Calculated properties

When gaseous (CF3CO)2O (name: trifluoroacetic anhydride) is calculated with binary-encounter-Bethe (BEB) theory on G0W0 levels//ωB97X-D3(BJ) (remark: not checked against measurements), the 15 eV total electron ionisation (EI) cross-section is 0.252 Å², the 20 eV total electron ionisation (EI) cross-section is 1.94 Å², the 30 eV total electron ionisation (EI) cross-section is 6.78 Å², the 50 eV total electron ionisation (EI) cross-section is 12.6 Å², the 70 eV total electron ionisation (EI) cross-section is 15.1 Å² and the 100 eV total electron ionisation (EI) cross-section is 16.4 Å².
When gaseous SiCl(OH)3 (name: chlorotrihydroxysilane) is calculated with binary-encounter-Bethe (BEB) theory on G0W0 levels//ωB97X-D3(BJ) (remark: not checked against measurements), the 15 eV total electron ionisation (EI) cross-section is 0.870 Å², the 20 eV total electron ionisation (EI) cross-section is 3.16 Å², the 30 eV total electron ionisation (EI) cross-section is 6.84 Å², the 50 eV total electron ionisation (EI) cross-section is 10.3 Å², the 70 eV total electron ionisation (EI) cross-section is 11.3 Å² and the 100 eV total electron ionisation (EI) cross-section is 11.4 Å².
We ran binary-encounter-Bethe (BEB) theory on G0W0 levels//ωB97X-D3(BJ) on gaseous TiFCl3 (name: trichlorofluorotitanium) (remark: not checked against measurements) and found that its 15 eV total electron ionisation (EI) cross-section is 1.33 Å², its 20 eV total electron ionisation (EI) cross-section is 4.70 Å², its 30 eV total electron ionisation (EI) cross-section is 9.28 Å², its 50 eV total electron ionisation (EI) cross-section is 13.1 Å², its 70 eV total electron ionisation (EI) cross-section is 14.0 Å² and its 100 eV total electron ionisation (EI) cross-section is 13.7 Å².
We ran binary-encounter-Bethe (BEB) theory on Hartree-Fock orbitals with an ωB97M-V threshold on gaseous IrO2 (name: iridium dioxide) (remark: not checked against measurements; its ionization threshold is unsure) and found that its 15 eV total electron ionisation (EI) cross-section is 0.573 Å² and its 20 eV total electron ionisation (EI) cross-section is 1.95 Å².
When gaseous CH2FCHF2 (name: 1,1,2-trifluoroethane) is calculated with binary-encounter-Bethe (BEB) theory on G0W0 levels//ωB97X-D3(BJ) (remark: not checked against measurements), the 15 eV total electron ionisation (EI) cross-section is 0.127 Å², the 20 eV total electron ionisation (EI) cross-section is 1.11 Å², the 30 eV total electron ionisation (EI) cross-section is 3.57 Å², the 50 eV total electron ionisation (EI) cross-section is 6.28 Å², the 70 eV total electron ionisation (EI) cross-section is 7.38 Å² and the 100 eV total electron ionisation (EI) cross-section is 7.84 Å².
We ran binary-encounter-Bethe (BEB) theory on Hartree-Fock orbitals with an ωB97M-V threshold on gaseous CrO2H2 (name: dihydridodioxochromium) (remark: not checked against measurements; its ionization threshold is unsure) and found that its 15 eV total electron ionisation (EI) cross-section is 0.250 Å².